Computed values

With r2SCAN ΔSCF on r2SCAN+rVV10 geometries, we obtain for a surface Ir atom (bonded to H and 9 Ir, and to Si of the adsorbate; 0.2 Å above the adsorbate-free surface's top heavy atom) beside reacted SiHMe3 (split into C3H9Si (on Ir) and H (on Ir)) on bare Ir(111) slab (adsorbed at an areal density of 0.98/nm²) (remark: its lab check passed, but had no case like this; other products may be lower) a core-level Ir 4f7/2 binding energy (from the Fermi level, calibrated to one measured line) of 60.42 eV, a core-level Ir 4f7/2 binding-energy shift (relative to the substrate's own line) of -0.39 eV, an initial-state part of the Ir 4f7/2 shift (relative to the substrate's own line) of -0.57 eV and a final-state (screening) part of the Ir 4f7/2 shift (relative to the substrate's own line) of 0.18 eV.